{"compound": "Be2SnSiSb2As2", "space_group": "#1", "method": "PBEsol0", "ΔE_mix vs. I-4 Be2SnSiAs4 and I-4 Be2SnSiSb4 [meV atom⁻¹]": 18.07}